{"formula": "Sn3SSe2Te3", "sg": "P3m1", "xc": "HSEsol+SOC", "calculated bandgap [eV]": 0.00}
{"formula": "Zr-Co-Ni-Zn compound ZrCoNiZn", "sg": "F-43m", "case": "-0.5% uniaxial deformation along [111]", "xc": "HSE", "calculated bandgap [eV]": 0.00}
{"formula": "barium aluminum bismuth antimonide (Ba2Al6BiSb)", "sg": "Amm2", "xc": "HSE", "calculated bandgap [eV]": 0.00}
{"formula": "SrLaPS", "sg": "R3m", "xc": "HSE", "calculated bandgap [eV]": 1.54}
{"formula": "TlAlPAs", "sg": "Cm", "xc": "GW (G0W0 from r2SCAN)", "calculated bandgap [eV]": 0.89}
{"formula": "HfPtSe2Te2", "sg": "Pm", "xc": "HSE06+D3(BJ)", "calculated bandgap [eV]": 0.00}
{"formula": "iron cobalt germanide (Fe3Co4Ge)", "sg": "P4/mmm", "case": "at 4 GPa", "xc": "HSE", "calculated bandgap [eV]": 0.00}
{"formula": "actinium rhodium hydride (AcRhH6)", "sg": "R-3m", "case": "under biaxial strain of -2% in the (0001) plane", "xc": "HSE", "calculated bandgap [eV]": 3.10}
{"formula": "Nb3W2Mo", "sg": "P2/m", "case": "+2.25% uniaxial strain along [001]", "xc": "r²SCAN", "calculated bandgap [eV]": 0.00}
{"formula": "Ba2Al3Sn", "sg": "Pmm2", "xc": "rSCAN", "calculated bandgap [eV]": 0.00}
{"formula": "BBr3", "sg": "P63/m", "xc": "DD-PBE0", "calculated bandgap [eV]": 6.99}
{"formula": "CsNa2BiBr6", "sg": "R3", "xc": "HSE", "calculated bandgap [eV]": 4.45}
{"formula": "Ag2CdGeSe3Te", "sg": "Cm", "case": "under biaxial strain of +1.6% in the (010) plane", "xc": "WC", "calculated bandgap [eV]": 0.00}
{"formula": "WNb2Si2", "sg": "P4/mbm", "xc": "HSE", "calculated bandgap [eV]": 0.00}
{"formula": "aluminum zirconium oxide (Al2ZrO5)", "sg": "Cmcm", "xc": "MN15-L", "calculated bandgap [eV]": 5.47}
{"formula": "CdAs2", "sg": "I4122", "xc": "r2SCAN-L", "calculated bandgap [eV]": 0.50, "lab value": "band gap 1.0 eV (approximate value, crystalline)"}
{"formula": "Be4Si3CN8", "sg": "C2", "case": "uniaxial strain ∥ [001]: -3.6%, transverse dimensions constant", "xc": "HSE", "calculated bandgap [eV]": 5.05}
{"formula": "ordered Si0.5Ge0.125Sn0.375", "sg": "Cmm2", "case": "under biaxial strain of +4.5% in the (001) plane", "xc": "WC+SOC", "calculated bandgap [eV]": 0.00}
{"formula": "magnesium scandium hafnium oxide (MgSc2HfO6)", "sg": "R3", "xc": "HSE", "calculated bandgap [eV]": 6.38}
{"formula": "B3N2P", "sg": "I-4m2", "case": "at 3 GPa", "xc": "DSH", "calculated bandgap [eV]": 2.33}
{"formula": "RbYIn2F6", "sg": "R3", "case": "at 3 GPa", "xc": "TASK", "calculated bandgap [eV]": 4.98}
{"formula": "ordered Hg0.5Zn0.5Se", "sg": "Pmc2_1", "xc": "r2SCAN+SOC", "calculated bandgap [eV]": 0.36}
{"formula": "Ga2Al2AsBi3", "sg": "P3m1", "case": "in the unit cell of Ga2Al2AsSb3", "xc": "HSE", "calculated bandgap [eV]": 0.00}
{"formula": "AlB2-type MgB2", "sg": "P6/mmm", "case": "strained +3% in shear between [1-100] and [11-20]", "xc": "GGA-PBEsol", "calculated bandgap [eV]": 0.00, "lab value": "unstrained MgB2 (P6/mmm): band gap 0 eV (a metal, no gap)"}
{"formula": "Rh-Ni-Ga compound Rh3NiGa2", "sg": "P-3m1", "case": "strained +0.75% in shear between [0001] and [11-20]", "xc": "GGA-PBEsol", "calculated bandgap [eV]": 0.00}
{"formula": "Ni-Ag-Cu compound NiAg2Cu3", "sg": "P2/m", "xc": "HSE", "calculated bandgap [eV]": 0.00}
{"formula": "TaMo2SiC4", "sg": "P3m1", "xc": "HSE12", "calculated bandgap [eV]": 0.00}
{"formula": "rubidium calcium chloride (RbCa2Cl5)", "sg": "Immm", "case": "strained +2.4% in shear between [010] and [100]", "xc": "WC", "calculated bandgap [eV]": 4.73}
{"formula": "Rh-In compound RhIn2", "sg": "I4/mcm", "xc": "GGA-PBEsol", "calculated bandgap [eV]": 0.00}
{"formula": "Zr2Ir3Cd2", "sg": "R-3m", "case": "-1.2% uniaxial strain along [1-100]", "xc": "HSEsol", "calculated bandgap [eV]": 0.00}
{"formula": "Ga6As5Sb", "sg": "Pmm2", "xc": "B3PW91", "calculated bandgap [eV]": 1.26}
{"formula": "Ga3AlNSb2As", "sg": "Pm", "xc": "SOGGA11", "calculated bandgap [eV]": 0.00}